| Crystal | Symmetry | Theory | Result | expt. |
|---|---|---|---|---|
| VZn2Ga | P4/mmm, #123 | r2SCAN meta-GGA | shear modulus 81.9 GPa; Young's modulus 197 GPa; Poisson ratio 0.20; density 7.52 g/cm³; hydrostatic bulk modulus 111 GPa; universal anisotropy index 0.12 | - |
| sanguite (KCuCl3) | - | r2SCAN meta-GGA | energy above hull 0.0 meV/atom; cohesive energy 3.10 eV/atom; density 2.86 g/cm³ | density = 2.86 g/cm³ (monoclinic) |
| InVO2 | C2/m | r2SCAN+U | formation energy -1.9 eV per atom | - |
| C12H32Br2NiO4S6 | P-1, #2 | r2SCAN+rVV10 | electrons per atom (filled shells, Ni 3d) 8.5; band centre from the valence band top (filled shells, Ni 3d) -2.33 eV; electrons per atom (filled shells, H 1s) 0.6; band centre from the valence band top (filled shells, H 1s) -6.35 eV; electrons per atom (filled shells, C 2p) 3.0; band centre from the valence band top (filled shells, C 2p) -5.93 eV | - |
| cubic perovskite CsCaF3 | Pm-3m | HSE06 hybrid DFT | calculated least direct gap 9.24 eV; calculated band gap with spin-orbit coupling 9.20 eV | - |
| Ca4Pd2Pt | R-3m, #166 | r2SCAN meta-GGA | colour CIELAB (L*) 81; colour CIELAB (a*) -2; colour CIELAB (b*) 5; colour CIELAB (C*) 6 | - |
| Pd2AuTe3 | P-3m1, #164 | r2SCAN meta-GGA | colour CIELAB (L*) 86; colour CIELAB (a*) 0.00; colour CIELAB (b*) 0.00; colour CIELAB (C*) 1 | - |
| Tl3CdMn2F9 | P-3m1, #164 | r2SCAN+U | sizes of spin moments (with spin-orbit coupling, Mn) 4.24 μB | - |
| RhSbSe4 | C2/m, #12 | HSE06 hybrid DFT | calculated band gap 0.6 eV | - |
| Ni2Rh2Ir | R-3m | r2SCAN meta-GGA | net magnetic moment 0.0 μB per atom | - |
| Ti4Ir3Cu | Fmmm, #69 | r2SCAN meta-GGA | states at Fermi level with spin-orbit coupling 0.70 per eV per atom; cohesive energy with spin-orbit coupling 5.96 eV/atom | - |
| MgGa6 | P4/nbm | r2SCAN meta-GGA | interband ε2 (0.5 eV) 108; interband ε2 (0.75 eV) 90; interband ε2 (1 eV) 71; interband ε2 (1.25 eV) 62; interband ε2 (1.5 eV) 60; interband ε2 (2 eV) 45 | - |
| LaAlSe3 | C2/m, #12 | r2SCAN+rVV10 | electron density of states mass 0.67 m_e; effective density of conduction states at 300 K 1.4e+19 per cm³; distance to the next conduction band 0.61 eV; hole mass 0.73 m_e; hole density of states mass 0.73 m_e; effective density of valence states at 300 K 1.6e+19 per cm³ | - |
| CsRbTl2Cl4 | P2/m | r2SCAN+rVV10 | formation energy -1.7 eV per atom | - |
| Pd3SnSb | Cm, #8 | r2SCAN meta-GGA | states at Fermi level with spin-orbit coupling 0.36 per eV per atom | - |
| HfNbRh6 | P-6m2, #187 | r2SCAN meta-GGA | absorption of a small sphere in water (400 to 700 nm) 7.4 μm²/μm³; absorption of a small sphere in water (700 to 1350 nm) 3.9 μm²/μm³ | - |